Computed values

Crystal; Symmetry; Case; Method; Result
intermetallic CaAuGa6; P4/mmm; -1.5% biaxial strain in the (001) plane; MACE-MPA-0 (machine-learned potential); "E(ε) − E(0) 1.341 meV atom⁻¹; mean in-plane stress σ_∥ (positive = tensile) -0.679 GPa"
ZrTa3Pt2Ge4; Cm; +0.5% uniaxial strain along [001]; PBEsol; "N(E) within ~0.2 eV of E_F 0.377 states/eV per atom; E(ε) − E(0) 0.072 meV atom⁻¹; uniaxial tensile stress (negative in compression) 0.423 GPa"